First-principles data

Calculations on the cleavage of the Zr–O bond by HF in water for the Zr(OH)2F-OZr(OH)3 cluster model of ZrO2 (with 3 extra explicit water molecules and 1 M etchant, route where the new group first attaches to the metal) with ωB97M-V/C-PCM//B3LYP-D4 (remark: this method missed its lab check; includes the metal's uptake of water; the metal may hold too few waters; forms with a further bridge, which can be much lower, were left out) yield a Gibbs energy of the reactant complex relative to the separated reactants (25 °C) of -91.9 kJ/mol, a Gibbs energy of the first transition state relative to the separated reactants (Zr-F forms and H transfer, 25 °C) of -74.0 kJ/mol, a Gibbs energy of the intermediate relative to the separated reactants (with the bond whole and a new group other than water on the metal, 25 °C) of -128.9 kJ/mol, a Gibbs energy of the second transition state relative to the separated reactants (Zr-O breaks, 25 °C) of -119.4 kJ/mol and a Gibbs energy of the product complex relative to the separated reactants (25 °C) of -143.0 kJ/mol. With GGA-PBEsol, we obtain for the Br interstitial (Br_i) in m-HfO2 (in the energetically most favorable arrangement on its migration route) (remark: a rival form or path lies close; not checked against measurements) a lowest principal value of the elastic dipole (positive if it expands the crystal) (charge +1, Fermi level at the valence band top) of 10.7 eV, a middle principal value of the elastic dipole (positive if it expands the crystal) (charge +1, Fermi level at the valence band top) of 20.8 eV and a highest principal value of the elastic dipole (positive if it expands the crystal) (charge +1, Fermi level at the valence band top) of 37.9 eV. Calculations on an isolated pair of neutral Y and I atoms (lowest electronic state found, positive if the I end is positive) with scalar-relativistic r2SCAN yield a dipole moment (0.8 Å apart) of -2.39 D, a dipole moment (0.9 Å apart) of -2.37 D, a dipole moment (1 Å apart) of -2.27 D, a dipole moment (1.1 Å apart) of -1.91 D, a dipole moment (1.2 Å apart) of 0.55 D and a dipole moment (1.3 Å apart) of 1.80 D. Calculations on the oxidation of the germanium model compound Ge(OH)3–GeH3 at its Ge–Ge bond by the HO2⁻ anion in water (microsolvated by 3 additional H2O, c(etchant) = 1 mol/L, oxidation in multiple steps) with ωB97M-V/SMD//B3LYP-D4 (remark: this method missed its lab check; probably too high, as this functional overestimates saddles with a long O-O bond; ωB97M-V's barriers for Ge and SiGe are far above those from measured etch rates) yield a gas-phase electronic part of the Gibbs energy barrier at 25 °C of -101.5 kJ/mol, a continuum solvation part of the Gibbs energy barrier at 25 °C of 111.3 kJ/mol, a zero-point part of the Gibbs energy barrier at 25 °C of 8.4 kJ/mol, a thermal enthalpy part of the Gibbs energy barrier at 25 °C of -1.8 kJ/mol and an entropic (-TΔS) part of the Gibbs energy barrier at 25 °C of 58.1 kJ/mol. Calculations on MoF6 adsorbed on Mo/Si-terminated tetragonal MoSi2(110) with optB88-vdW//rev-vdW-DF2 (remark: the same calculation in rev-vdW-DF2 missed its lab check) yield an adsorption energy (negative if bound) of -2.20 eV and a formation energy (against Mo(s), HF(g) and H2(g)) of -4.08 eV. With r2SCAN-D4//ωB97X-D3(BJ), we obtain for the gas-phase dissociative electron attachment e⁻ + cyclohexanone → C6H9O (SMILES O=C1[CH]CCCC1) + H⁻ (remark: not checked against measurements) a thermochemical threshold energy at 0 K of 2.90 eV. With ωB97M-V//ωB97X-D3(BJ), we obtain for the SiF2(NH2)⁻ + F dissociation channel of isolated SiF3(NH2)⁻ (remark: not checked against measurements; the ion is at best metastable; a dipole-bound anion wouldn't show in this basis) a dissociation energy at 0 K of 4.38 eV. Calculations on the reaction B-O + NH3 → B-NH2 + H-O of one molecule with one B-O bond in BSG (Si30B8O72, B:Si = 4:15) (one scissile bond (1.37 Å, chosen for a low TS), attacked B center bound to 3 O, leaving-group O to 1 B and 1 Si at 124° to the scissile bond) with r2SCAN+rVV10 (remark: barely checked against measurements; the glass is a bond-switching model; probably about 0.2 eV too low, to judge by coupled cluster on molecules) yield a transition-state energy (relative to the free gas and the empty glass) of 0.29 eV and an activation barrier (from the molecule's lowest state beside the bond) of 1.34 eV. With ωB97X-D3(BJ), we obtain for the product complex of the gas-phase reaction Si(OCH3)3(CH2CH2CH3) + Si(OH)2(OSiH3)2 → Si(OCH3)2(CH2CH2CH3)(OSi(OH)(OSiH3)2) + CH3OH (singlet; second reactant: a molecular model of a geminal silanol; surface modeled: silica) a H-O distance (bond that the reaction forms) of 0.98 Å and a H-O Mayer bond order (bond that the reaction forms) of 0.92. With ωB97X-D3(BJ), we obtain for the TS of the silylation MoO2F2(g) + SiHCl3(g) → MoO2(SiCl3)F(g) + HF(g) (singlet-state reaction) a magnitude of the imaginary frequency of 1061 cm-1, a Mo-H distance (additional bond between the two reactants) of 1.95 Å, a Mo-H Mayer bond order (additional bond between the two reactants) of 0.20 and a total Hirshfeld charge on the first reactant's atoms of -0.09 e. With CCSD(T) with measured sublimation enthalpies, we obtain for the reaction MoOCl3(g) + NH3(g) → Mo(s) + 1/2 N2(g) + 1/2 O2(g) + 3 HCl(g) a reaction enthalpy at 298 K of 2.32 eV. With B2GP-PLYP-D3(BJ)//ωB97X-D3(BJ), we obtain for the gas-phase dissociative electron attachment e⁻ + RhBr(CO) → Rh(CO) + Br⁻ (remark: not checked against measurements) a thermochemical threshold energy at 0 K of -0.58 eV. With PBE0-D3(BJ)//ωB97X-D3(BJ), we obtain for the gas-phase dissociative electron attachment e⁻ + SnF3Br → SnF2Br + F⁻ (remark: not checked against measurements) a thermochemical threshold energy at 0 K of 1.16 eV. With HSE, we obtain for a vacancy of Sn in rutile SnO2 (P42/mnm) (charge -3, spin 1/2, about C1 symmetry, nucleus: Sn with 6 O at 2.01 to 2.08 Å, 2.06 Å from the atom with the most spin) a net spin on the atom (in its Voronoi cell) of -0.007 electrons, a net s spin on the atom (in its PAW sphere) of -0.006 electrons, a net p spin on the atom (in its PAW sphere) of -0.008 electrons and a net f spin on the atom (in its PAW sphere) of 0.003 electrons. With r²SCAN, we obtain for La-doped polar orthorhombic (Pca2_1) HfO2 with La on 6.25% of cation sites, compensating vacancies on 1.56% and uncompensated vacancies on 1.56% of the O sites (fully relaxed, one Hf30La2O62 special quasirandom structure (SQS), single-domain, x_1 along the long axis and x_3 along P, with P referenced to fluorite) (remark: not checked against measurements) an elastic constant C11 of 345 GPa, an elastic constant C22 of 372 GPa, an elastic constant C33 of 372 GPa, an elastic constant C23 of 122 GPa, an elastic constant C13 of 102 GPa and an elastic constant C12 of 132 GPa. With CCSD(T)//ωB97X-D3(BJ), we obtain for the gas-phase dissociative electron attachment e⁻ + SiH3(Me-amd) → SiH2(Me-amd)⁻ + H (Me-amd: N,N'-dimethylacetamidinato) (remark: not checked against measurements) a thermochemical threshold energy at 0 K of 2.33 eV. Calculations on hcp Ru (P63/mmc, #194) with r²SCAN (remark: not checked against measurements) yield a share of the Fermi surface area (open sheets) of 42 %, a share of the Fermi surface area (closed electron pockets) of 45 % and a share of the Fermi surface area (closed hole pockets) of 13 %. With HSE, we obtain for a defect pair of C on the O site and P on the Si site (CO–PSi) in α-quartz SiO2 (charge +1, spin 1, about C1 symmetry, nucleus: Si with 3 O at 1.60 to 1.61 Å and 1 C at 1.82 Å, 1.82 Å from the atom with the most spin) (remark: the isotropic part lacks core polarization) an isotropic ²⁹Si hyperfine coupling a of 29.7 MHz and an axial ²⁹Si hyperfine coupling b (A∥ = a + 2b) of 1.34 MHz. With LDA on PBEsol geometries, we obtain for Al lattice sites left vacant at random in RhAl (Pm-3m, #221) (6% of Al sites, equivalent to 2.8 per 100 total lattice sites) a density of states at the Fermi level of 0.15 states/(eV atom). With r2SCAN+rVV10, we obtain for a shorted capacitor of tetragonal (P4mm) BaTiO3 (001) between RuO2-ended SrRuO3(001) electrodes (17 cation planes thick, ending in BaO, cubic perovskite SrRuO3 strained to fit the film, abrupt single-domain model, with Ca in place of all the outermost cations at its top interface, polarized toward the top interface, planes counted from the interface that the polarization points away from) (remark: not checked against measurements) a density of states at the Fermi level in cation plane 7 of 7.8e-07 per eV per cation, a density of states at the Fermi level in cation plane 8 of 1.1e-06 per eV per cation, a density of states at the Fermi level in cation plane 9 of 1.5e-07 per eV per cation, a density of states at the Fermi level in cation plane 10 of 1.8e-05 per eV per cation, a density of states at the Fermi level in cation plane 11 of 1.9e-06 per eV per cation and a density of states at the Fermi level in cation plane 12 of 0.00031 per eV per cation. Calculations on Ni on W's site at the 1/2⟨111⟩ edge dislocation in W (Im-3m) (Burgers vector 1/2⟨111⟩, line along ⟨112⟩, glide plane (110), one defect per 7.7 Å of line) with GGA-PBEsol yield a distance from Ni to its nearest atom (in the bulk) of 2.72 Å and a Löwdin charge of Ni (in the bulk) of 0.48 e. With B2GP-PLYP-D3(BJ)//ωB97X-D3(BJ), we obtain for the appearance of F⁺ from gaseous LuF3 under electron impact (co-products: LuF2 + 2 e⁻) (remark: not checked against measurements) a thermochemical threshold energy at 0 K of 23.78 eV. With ωB97M(2)//PBE0-D3(BJ), we obtain for the gas-phase reaction SeHEt → Se + C2H6 (remark: not checked against measurements) a reaction enthalpy at 298 K of 156.1 kJ/mol. Calculations on an O atom (bonded to 2 Ga and 1 Zn; 2.76 Å from the defect) at an O vacancy (charge 0; the missing O was bonded to 1 Ga and 3 Zn; nearest metals Ga at 1.6 Å, Zn at 1.8 Å, Zn at 1.8 Å, Zn at 3.1 Å and Ga at 3.4 Å) in melt-quenched amorphous InGaZnO4 (quench rate 3 K/ps) with r²SCAN (remark: not checked against measurements; a learned potential made the glass; with the core hole its sign may differ) yield an initial-state O 1s binding-energy shift (relative to its element's mean in the defect-free film) of 0.18 eV and an initial-state O 1s binding-energy shift (relative to the same atom without the defect) of 0.14 eV. With PBE0-D3(BJ)//ωB97X-D3(BJ), we obtain for the gas-phase dissociative electron attachment e⁻ + SiMe3(dmae) → SiMe2(dmae) + CH3⁻ (dmae: 2-dimethylaminoethoxo) (remark: not checked against measurements) a thermochemical threshold energy at 0 K of 3.84 eV. Calculations on the reaction SiH2Cl2(g) + H* → SiHCl2* + H2(g) (exchange with a surface group; the two bonds swap partners) at a surface Ge atom on H-covered Ge(110) (1.36 nm² cell) with HSE06-D3(BJ)//r2SCAN+rVV10 (remark: not checked against measurements) yield an adsorption energy before reaction (negative if bound) of -0.33 eV, a reaction energy (from the separated reactants to the separated products) of -0.50 eV, a reaction energy (from the separated reactants to the adsorbed products, before desorption) of -0.56 eV and a desorption energy of the gaseous product of 0.06 eV. Calculations on Si DB with Si_2O backbonding near the HfSiO4/Si(001) interface (0.6 Å into the Si from interface 2, the lower (001) face of Si against HfSiO4, total charge 0, reaction: Si• + HF → Si-F + H) with HISS (remark: one path at one site in one model; the released atom ends up bonded, not free; an end point may not be fully relaxed; not checked against measurements) yield an energy of the final state relative to the neutral dangling bond alone and HF in the gas of -0.87 eV and a reaction energy from separated reactants to separated products of -0.16 eV. With PBE0-D3(BJ), we obtain for the gas-phase reaction Ge(NEtMe)4 + H2O → Ge(NEtMe)3(OH) + HNEtMe a magnitude of the transition state's imaginary frequency of 359 cm-1, a O-H distance in the transition state (breaking bond) of 1.357 Å, a Ge-N distance in the transition state (breaking bond) of 2.009 Å, a N-H distance in the transition state (forming bond) of 1.138 Å and a Ge-O distance in the transition state (forming bond) of 2.337 Å. With r2SCAN+rVV10, we obtain for one HF molecule in non-crystalline Si4O5N2 (remark: not checked against measurements; a learned potential made the glass; for the intact gas, which may also react with the glass; in some cells the gas reacts beyond the saddle, or one of the path's saddles is unconfirmed, so the barrier may be too low, or the top is approximate, as no saddle converged) a barrier to permeation (highest point of the easiest path through the glass, relative to the free gas, median over 5 cells) of 0.45 eV, a barrier to permeation with zero-point energy (highest point of the easiest path through the glass, relative to the free gas, median over 5 cells) of 0.54 eV, a barrier to diffusion (highest point of the easiest path through the glass, relative to the lowest site, median over 5 cells) of 1.04 eV and a barrier to diffusion with zero-point energy (highest point of the easiest path through the glass, relative to the lowest site, median over 5 cells) of 1.06 eV. Calculations on a surface Ir atom (bonded to 9 Ir, and to Br of the adsorbate; 1.2 Å below the adsorbate-free surface's top heavy atom; one of 2 alike) beside reacted HBr (split into Br (on Ir) and H (on O)) on Ir(111), with a quarter layer of O in fcc hollows (2×2) (coverage 0.98 per nm²) with RPBE ΔSCF on r2SCAN+rVV10 geometries (remark: other products may be lower) yield a core-level Ir 4f7/2 binding energy (from the Fermi level, calibrated to one measured line) of 60.33 eV and a core-level Ir 4f7/2 binding-energy shift (relative to the substrate's own line) of -0.48 eV. With rev-vdW-DF2, we obtain for Mo(PF3) adsorbed on the (110) facet of Mo3Si with Si as the terminating layer a shortest bond from adsorbate Mo to surface Mo of 2.37 Å, a shortest bond from adsorbate Mo to surface Si of 2.60 Å, a Mo-P bond length within the adsorbate of 2.39 Å and a longest F-P bond length within the adsorbate of 1.59 Å. Calculations on an O atom (bonded to 3 In; 3.27 Å from the defect) at interstitial H (charge -1; as H on metal; nearest metals In at 1.8 Å, Ga at 2.4 Å, In at 2.6 Å, In at 3.2 Å and Zn at 3.4 Å) in a-InGaZnO (In:Ga:Zn = 2:1:1) with r²SCAN (remark: not checked against measurements; a learned potential made the glass; usually not the lowest form at this charge; includes a lasting rearrangement of the glass; without the cell's charged background, about 0.2 eV higher per unit of positive charge; with the core hole its sign may differ) yield an initial-state O 1s binding-energy shift (relative to its element's mean in the defect-free film) of -0.15 eV and an initial-state O 1s binding-energy shift (relative to the same atom without the defect) of -0.21 eV.